Relaxed structures from a DFT study of the reaction InCH3(g) → InCH3* (adsorption of a growth species) on H-covered InN(0001)-2×2 with N adatoms

They can include metastable forms and reference structures, such as a clean host or a free molecule. Learned potentials proposed many of the starting structures, and made any amorphous part.

A slab (B3CF9H18In49N51), relaxed in r2SCAN+rVV10 with the first 45 atoms held:
131
Lattice="12.2549 0 0 -6.1275 10.6131 0 0 0 30" pbc="T T F"
F 3.507 1.156 6
F 9.5 2.459 6
F -0.753 3.46 6
F -2.62 4.693 6
F 3.373 5.997 6
F 5.375 6.998 6
F 3.507 8.231 6
F -2.754 9.535 6
F -0.753 10.536 6
B 4.085 0 6.457
B -2.042 3.538 6.457
B 4.085 7.075 6.457
H 10.213 0 6.987
H 1.021 1.769 6.987
H 7.149 1.769 6.987
H 4.085 3.538 6.987
H 1.021 5.307 6.987
H 7.149 5.307 6.987
H -2.043 7.075 6.987
H -5.106 8.844 6.987
H 1.021 8.844 6.987
N 4.085 0 7.997
N 10.213 0 7.997
N 1.021 1.769 7.997
N 7.149 1.769 7.997
N -2.042 3.538 7.997
N 4.085 3.538 7.997
N 1.021 5.307 7.997
N 7.149 5.307 7.997
N -2.043 7.075 7.997
N 4.085 7.075 7.997
N -5.106 8.844 7.997
N 1.021 8.844 7.997
In 2.042 0 8.685
In 8.17 0 8.685
In -1.021 1.769 8.685
In 5.106 1.769 8.685
In 2.042 3.538 8.685
In 8.17 3.538 8.685
In -1.021 5.307 8.685
In 5.106 5.307 8.685
In -4.085 7.075 8.685
In 2.042 7.075 8.685
In -1.021 8.844 8.685
In 5.106 8.844 8.685
N 8.175 0.021 10.829
N -1.02 1.766 10.847
N 5.106 1.776 10.835
N 2.051 3.54 10.84
N -1.022 5.315 10.835
N 5.107 5.292 10.847
N -4.082 7.094 10.835
N 2.038 7.052 10.84
N 5.113 8.852 10.838
N -4.091 10.593 10.845
N 8.169 3.533 10.851
N -1.039 8.835 10.852
In 4.082 0.017 11.549
In 1.029 1.755 11.528
In -2.033 3.549 11.55
In 7.156 5.318 11.527
In 4.093 7.08 11.529
In 1.025 8.843 11.481
In 7.128 1.778 11.566
In 4.096 3.525 11.576
In 1 5.297 11.565
In -2.045 7.056 11.576
In 7.135 8.844 11.593
In 4.094 10.607 11.555
N 1.041 8.847 13.599
N 4.091 0.04 13.723
N 1.043 1.74 13.661
N 7.108 1.788 13.726
N 4.109 3.514 13.74
N -2.016 3.565 13.723
N 0.98 5.287 13.726
N 7.17 5.341 13.66
N -2.038 7.039 13.74
N 4.095 7.086 13.691
N 4.092 10.605 13.709
N 7.106 8.844 13.76
In 2.028 7.083 14.324
In -0.989 8.848 14.294
In 2.024 10.607 14.333
In -0.989 1.769 14.36
In 2.037 3.509 14.364
In 8.168 3.568 14.355
In 5.139 5.315 14.36
In -4.088 7.085 14.445
In -4.084 10.605 14.435
In 5.06 8.843 14.509
In 5.105 1.769 14.561
In -1.022 5.303 14.562
N 1.992 7.093 16.437
N -0.923 8.847 16.389
N 1.99 10.597 16.445
N -0.933 1.761 16.485
N 2.032 3.462 16.483
N 8.161 3.615 16.475
N 5.194 5.32 16.485
N -4.083 7.122 16.59
N -4.081 10.569 16.583
N 4.957 8.846 16.759
N 5.114 1.776 16.893
N -1.013 5.303 16.892
In 1.044 8.843 17.247
In 10.1 0.155 17.262
In 1.056 1.737 17.325
In 7.311 1.797 17.285
In 10.149 3.394 17.297
In 4.022 3.686 17.296
In 1.184 5.284 17.286
In 7.184 5.337 17.325
In 3.972 6.926 17.263
In -2.042 7.253 17.297
In -2.043 10.44 17.299
In 7.054 8.847 17.372
N 9.188 1.773 18.535
N 3.06 5.311 18.535
N -2.292 8.848 18.911
H 1.057 8.837 19.011
H 1.079 1.75 19.091
H 7.205 5.312 19.091
H -1.479 8.848 19.532
H 9.193 1.76 19.554
H 3.065 5.325 19.554
In -4.202 8.852 19.939
C -3.892 8.832 22.08
H -2.911 9.251 22.301
H -3.924 7.799 22.429
H -4.661 9.401 22.6

A slab (B3CF9H18In49N51), relaxed in r2SCAN+rVV10 with the first 45 atoms held:
131
Lattice="12.2549 0 0 -6.1275 10.6131 0 0 0 30" pbc="T T F"
F 3.507 1.156 6
F 9.5 2.459 6
F -0.753 3.46 6
F -2.62 4.693 6
F 3.373 5.997 6
F 5.375 6.998 6
F 3.507 8.231 6
F -2.754 9.535 6
F -0.753 10.536 6
B 4.085 0 6.457
B -2.042 3.538 6.457
B 4.085 7.075 6.457
H 10.213 0 6.987
H 1.021 1.769 6.987
H 7.149 1.769 6.987
H 4.085 3.538 6.987
H 1.021 5.307 6.987
H 7.149 5.307 6.987
H -2.043 7.075 6.987
H -5.106 8.844 6.987
H 1.021 8.844 6.987
N 4.085 0 7.997
N 10.213 0 7.997
N 1.021 1.769 7.997
N 7.149 1.769 7.997
N -2.042 3.538 7.997
N 4.085 3.538 7.997
N 1.021 5.307 7.997
N 7.149 5.307 7.997
N -2.043 7.075 7.997
N 4.085 7.075 7.997
N -5.106 8.844 7.997
N 1.021 8.844 7.997
In 2.042 0 8.685
In 8.17 0 8.685
In -1.021 1.769 8.685
In 5.106 1.769 8.685
In 2.042 3.538 8.685
In 8.17 3.538 8.685
In -1.021 5.307 8.685
In 5.106 5.307 8.685
In -4.085 7.075 8.685
In 2.042 7.075 8.685
In -1.021 8.844 8.685
In 5.106 8.844 8.685
N 8.166 0.005 10.836
N 5.112 1.78 10.835
N 11.216 1.766 10.84
N 2.053 3.556 10.84
N -1.015 5.318 10.835
N 5.092 5.304 10.846
N -4.078 7.075 10.836
N 2.048 7.062 10.845
N 5.109 8.849 10.838
N -4.078 10.596 10.84
N 8.159 3.528 10.851
N -1.024 8.83 10.851
In 4.102 0.011 11.539
In 1.019 1.764 11.481
In -2.041 3.559 11.54
In 7.134 5.305 11.527
In 1.027 8.83 11.528
In 7.133 1.766 11.576
In 4.102 3.53 11.575
In 1.006 5.318 11.576
In -2.037 7.06 11.576
In 4.091 7.086 11.566
In 7.139 8.839 11.556
In 4.086 10.603 11.555
N 1.014 1.756 13.6
N 4.124 0.028 13.709
N 7.116 1.759 13.74
N 4.114 3.514 13.739
N -2.037 3.586 13.71
N 0.987 5.32 13.741
N 7.113 5.307 13.66
N -2.034 7.041 13.741
N 4.107 7.115 13.743
N 1.04 8.813 13.661
N 7.138 8.84 13.709
N 4.087 10.602 13.709
In 2.05 0.02 14.324
In -1.007 1.785 14.324
In 2.026 3.509 14.303
In 8.151 3.558 14.356
In 5.099 5.317 14.433
In 8.15 7.048 14.371
In 2.056 7.075 14.436
In -0.994 8.838 14.356
In 2.03 10.583 14.369
In 5.128 8.882 14.508
In 5.107 1.766 14.561
In -1.023 5.305 14.563
N 2.057 0.055 16.438
N -0.981 1.809 16.438
N 1.993 3.453 16.396
N 8.113 3.587 16.477
N 8.117 7.004 16.495
N -0.95 8.818 16.476
N 2.008 10.533 16.492
N 5.064 5.33 16.58
N 2.083 7.053 16.585
N 5.182 8.976 16.758
N 5.109 1.761 16.892
N -1.026 5.305 16.894
In 1.009 1.748 17.248
In 10.14 0.178 17.262
In 7.309 1.755 17.297
In 10.112 3.414 17.288
In 3.937 3.627 17.295
In 1.178 5.223 17.3
In 7.101 5.29 17.324
In -2.134 7.207 17.298
In 1.03 8.799 17.326
In -4.917 8.87 17.263
In -2.1 10.463 17.287
In 4.134 7.16 17.372
N 9.196 1.778 18.536
N -3.058 8.853 18.536
N 2.686 4.642 18.913
H 1 1.73 19.011
H 7.09 5.251 19.092
H 0.993 8.788 19.092
H 2.281 3.935 19.532
H 9.206 1.767 19.555
H -3.072 8.856 19.555
In 3.677 6.272 19.94
C 3.58 5.964 22.078
H 3.537 4.892 22.278
H 2.673 6.432 22.462
H 4.441 6.397 22.585

A slab (B3CF9H18In49N51), relaxed in r2SCAN+rVV10 with the first 45 atoms held:
131
Lattice="12.2549 0 0 -6.1275 10.6131 0 0 0 30" pbc="T T F"
F 3.507 1.156 6
F 9.5 2.459 6
F -0.753 3.46 6
F -2.62 4.693 6
F 3.373 5.997 6
F 5.375 6.998 6
F 3.507 8.231 6
F -2.754 9.535 6
F -0.753 10.536 6
B 4.085 0 6.457
B -2.042 3.538 6.457
B 4.085 7.075 6.457
H 10.213 0 6.987
H 1.021 1.769 6.987
H 7.149 1.769 6.987
H 4.085 3.538 6.987
H 1.021 5.307 6.987
H 7.149 5.307 6.987
H -2.043 7.075 6.987
H -5.106 8.844 6.987
H 1.021 8.844 6.987
N 4.085 0 7.997
N 10.213 0 7.997
N 1.021 1.769 7.997
N 7.149 1.769 7.997
N -2.042 3.538 7.997
N 4.085 3.538 7.997
N 1.021 5.307 7.997
N 7.149 5.307 7.997
N -2.043 7.075 7.997
N 4.085 7.075 7.997
N -5.106 8.844 7.997
N 1.021 8.844 7.997
In 2.042 0 8.685
In 8.17 0 8.685
In -1.021 1.769 8.685
In 5.106 1.769 8.685
In 2.042 3.538 8.685
In 8.17 3.538 8.685
In -1.021 5.307 8.685
In 5.106 5.307 8.685
In -4.085 7.075 8.685
In 2.042 7.075 8.685
In -1.021 8.844 8.685
In 5.106 8.844 8.685
N 8.186 0.015 10.829
N 5.109 1.779 10.838
N 2.057 3.55 10.834
N 8.168 3.537 10.847
N -1.014 5.311 10.835
N 5.092 5.292 10.845
N -4.086 7.084 10.84
N -1.039 8.829 10.84
N 5.113 8.848 10.835
N -4.097 10.606 10.847
N 11.231 1.767 10.851
N 2.044 7.055 10.851
In 4.086 0.009 11.528
In 1.028 1.781 11.528
In 7.134 5.306 11.527
In 4.101 7.082 11.549
In 1.019 8.846 11.481
In 7.139 1.774 11.556
In 4.092 3.526 11.593
In -2.037 3.552 11.551
In 1.006 5.295 11.577
In -2.04 7.053 11.566
In 7.133 8.847 11.575
In 4.104 10.601 11.565
N 1.015 8.862 13.6
N 4.091 0.014 13.69
N 1.042 1.805 13.661
N 7.14 1.772 13.709
N -2.031 3.575 13.724
N 0.989 5.291 13.741
N 7.114 5.311 13.66
N -2.038 7.029 13.727
N 4.116 7.102 13.722
N 7.118 8.852 13.739
N 4.122 10.588 13.726
N 4.106 3.499 13.759
In 2.03 7.105 14.295
In -1.006 8.835 14.324
In 2.047 10.594 14.334
In 2.034 0.032 14.359
In -0.993 1.783 14.355
In 2.053 3.54 14.449
In 8.155 3.567 14.362
In 5.099 5.303 14.432
In 8.149 7.056 14.365
In 5.129 1.728 14.508
In -1.021 5.305 14.565
In 5.108 8.845 14.56
N 1.996 7.161 16.389
N -0.98 8.809 16.437
N 2.055 10.56 16.446
N 2.012 0.083 16.483
N -0.95 1.802 16.474
N 8.119 3.612 16.488
N 8.112 7.027 16.484
N 2.082 3.56 16.596
N 5.063 5.288 16.576
N 5.183 1.64 16.757
N -1.023 5.312 16.897
N 5.111 8.858 16.889
In 1.01 8.863 17.248
In 10.157 0.157 17.285
In 7.339 1.749 17.263
In 1.029 1.811 17.328
In 10.122 3.412 17.299
In 7.099 5.322 17.323
In 1.183 5.395 17.306
In 3.939 6.994 17.292
In -2.141 7.204 17.288
In -4.944 8.864 17.296
In -2.114 10.441 17.262
In 4.135 3.456 17.373
N 9.197 1.769 18.536
N -3.057 8.843 18.535
N 2.696 5.985 18.913
H 0.996 8.871 19.011
H 0.988 1.801 19.092
H 7.071 5.356 19.091
H 2.295 6.693 19.532
H 9.183 1.766 19.555
H -3.048 8.855 19.554
In 3.742 4.383 19.936
C 3.762 4.769 22.063
H 4.167 5.769 22.224
H 2.739 4.742 22.439
H 4.364 4.043 22.605

A slab (B3CF9H18In49N51), relaxed in r2SCAN+rVV10 with the first 45 atoms held:
131
Lattice="12.2549 0 0 -6.1275 10.6131 0 0 0 30" pbc="T T F"
F 3.507 1.156 6
F 9.5 2.459 6
F -0.753 3.46 6
F -2.62 4.693 6
F 3.373 5.997 6
F 5.375 6.998 6
F 3.507 8.231 6
F -2.754 9.535 6
F -0.753 10.536 6
B 4.085 0 6.457
B -2.042 3.538 6.457
B 4.085 7.075 6.457
H 10.213 0 6.987
H 1.021 1.769 6.987
H 7.149 1.769 6.987
H 4.085 3.538 6.987
H 1.021 5.307 6.987
H 7.149 5.307 6.987
H -2.043 7.075 6.987
H -5.106 8.844 6.987
H 1.021 8.844 6.987
N 4.085 0 7.997
N 10.213 0 7.997
N 1.021 1.769 7.997
N 7.149 1.769 7.997
N -2.042 3.538 7.997
N 4.085 3.538 7.997
N 1.021 5.307 7.997
N 7.149 5.307 7.997
N -2.043 7.075 7.997
N 4.085 7.075 7.997
N -5.106 8.844 7.997
N 1.021 8.844 7.997
In 2.042 0 8.685
In 8.17 0 8.685
In -1.021 1.769 8.685
In 5.106 1.769 8.685
In 2.042 3.538 8.685
In 8.17 3.538 8.685
In -1.021 5.307 8.685
In 5.106 5.307 8.685
In -4.085 7.075 8.685
In 2.042 7.075 8.685
In -1.021 8.844 8.685
In 5.106 8.844 8.685
N 8.173 0.018 10.834
N 5.113 1.777 10.838
N 8.164 3.517 10.845
N 2.047 3.559 10.829
N -1.022 5.314 10.835
N 5.107 5.304 10.847
N -4.077 7.078 10.84
N -1.021 8.83 10.847
N 5.106 8.853 10.835
N -4.09 10.59 10.84
N 11.216 1.76 10.851
N 2.042 7.071 10.851
In 4.092 0.005 11.529
In 1.024 1.768 11.481
In -2.045 3.555 11.549
In 7.156 5.293 11.528
In 1.028 8.856 11.528
In 7.135 1.768 11.593
In 4.094 3.532 11.556
In 1.001 5.316 11.566
In -2.032 7.063 11.576
In 4.095 7.087 11.551
In 7.127 8.835 11.567
In 4.082 10.594 11.577
N 1.04 1.772 13.6
N 4.094 0.011 13.69
N 4.092 3.531 13.709
N -2.035 3.578 13.722
N 0.98 5.326 13.726
N 7.17 5.278 13.66
N -2.02 7.052 13.74
N 4.112 7.103 13.724
N 7.106 8.825 13.727
N 1.043 8.879 13.661
N 4.088 10.577 13.741
N 7.105 1.767 13.759
In 2.027 0.008 14.324
In -0.989 1.772 14.296
In 2.024 3.532 14.334
In 8.166 0.01 14.449
In 8.171 3.529 14.433
In 5.139 5.307 14.363
In 8.164 7.047 14.366
In 2.041 7.106 14.355
In -0.989 8.853 14.36
In 5.06 1.767 14.509
In -1.022 5.308 14.561
In 5.104 8.843 14.565
N 1.991 0.017 16.437
N -0.925 1.771 16.39
N 1.989 3.521 16.446
N 5.196 5.299 16.488
N 8.158 7 16.484
N 2.035 7.152 16.474
N -0.934 8.858 16.483
N 8.169 0.044 16.596
N 8.176 3.49 16.578
N 4.957 1.77 16.757
N -1.013 5.316 16.89
N 5.112 8.844 16.896
In 1.043 1.768 17.249
In 10.208 0.182 17.306
In 10.214 3.37 17.294
In 3.972 3.691 17.263
In 1.184 5.335 17.286
In 7.187 5.271 17.324
In 4.022 6.933 17.299
In -2.106 7.225 17.296
In -4.945 8.822 17.288
In 1.054 8.871 17.328
In -2.156 10.464 17.262
In 7.053 1.77 17.375
N 3.06 5.31 18.536
N -3.068 8.849 18.536
N 9.961 1.783 18.913
H 1.059 1.76 19.012
H 7.228 5.27 19.092
H 1.065 8.84 19.092
H 10.774 1.791 19.534
H 3.063 5.296 19.555
H -3.061 8.863 19.554
In 8.054 1.872 19.939
C 8.34 2.02 22.076
H 9.369 2.312 22.286
H 8.141 1.052 22.538
H 7.658 2.755 22.502
